Within DFT (r2SCAN), an O atom (bonded to 3 In and 1 Ga; to 2 In and 1 Ga without the defect; 3.63 Å from the defect) at an O vacancy with one H 3.6 Å away (charge -1; as H on metal; the missing O was bonded to 2 In and 1 Ga; the metals nearest to the vacant site are Zn at 1.5 Å, In at 1.9 Å, Zn at 2.1 Å, Zn at 2.6 Å and Ga at 3.0 Å) in amorphous phase of InGaZnO4 (270 K/ps quench) (remark: not checked against measurements; a learned potential made the glass; metals trap two of the electrons, and in HSE06 such forms are almost never as stable as charge +1; includes a lasting rearrangement of the glass; without the cell's charged background, about 0.2 eV higher per unit of positive charge; with the core hole its sign may differ) is found to have an initial-state O 1s core-level shift (CLS) from the mean O binding energy in the defect-free film of 0.31 eV and an initial-state O 1s core-level shift (CLS) from the same atom's binding energy in the pristine structure of 0.16 eV. Within DFT (r2SCAN), an O atom (bonded to 4 In; 3.50 Å from the defect) at an O vacancy holding one H (charge -1; as H on metal; the missing O was bonded to 2 In and 1 Zn; nearest metals In at 1.4 Å, In at 2.0 Å, Zn at 3.1 Å, Zn at 3.2 Å and In at 3.7 Å) in a-In-Zn-O (cation ratio In:Zn = 2:1) (remark: not checked against measurements; a learned potential made the glass; metals trap two of the electrons, and in HSE06 such forms are almost never as stable as charge +1; includes a lasting rearrangement of the glass; without the cell's charged background, about 0.2 eV higher per unit of positive charge; with the core hole its sign may differ) is found to have an initial-state O 1s core-level shift (CLS) from the mean O binding energy in the defect-free film of 0.10 eV and an initial-state O 1s core-level shift (CLS) from the same atom's binding energy in the pristine structure of -0.24 eV. Within DFT (r2SCAN), an O vacancy holding two H (charge +2) in a-Ga-Zn-O (cation ratio Ga:Zn = 5:1) (remark: not checked against measurements; a learned potential made the glass; without the cell's charged background, about 0.2 eV higher per unit of positive charge; with the core hole its sign may differ) is found to have an initial-state O 1s binding energy shift (averaged over non-hydroxyl O within 4 Å of the defect, relative to the same atoms in the defect-free structure, mean of 8 sites) of 0.23 eV, an initial-state O 1s BE shift (avg. over non-OH O within 4 Å of the defect vs. same atoms without it, min. of 8 sites) of 0.14 eV and an initial-state O 1s core-level shift (CLS) in binding energy, averaged over non-OH O within a 4 Å radius of the defect versus the same atoms in the pristine host, highest among 8 defect sites of 0.29 eV. Within DFT (r2SCAN), an O atom (bonded to 4 Zn; 2.89 Å from the defect) at an O vacancy holding one H (charge -1; as H on metal; the missing O was bonded to 4 Zn; nearest metals Zn at 1.9 Å, Zn at 2.0 Å, Zn at 2.1 Å, Zn at 2.2 Å and Zn at 3.4 Å) in a-Ga-Zn-O (cation ratio Ga:Zn = 1:5) (remark: not checked against measurements; a learned potential made the glass; it may ionize in a larger cell; metals trap two of the electrons, and in HSE06 such forms are almost never as stable as charge +1; without the cell's charged background, about 0.2 eV higher per unit of positive charge; with the core hole its sign may differ) is found to have an initial-state O 1s core-level shift (CLS) from the mean O binding energy in the defect-free film of -0.20 eV and an initial-state O 1s core-level shift (CLS) from the same atom's binding energy in the pristine structure of -0.12 eV.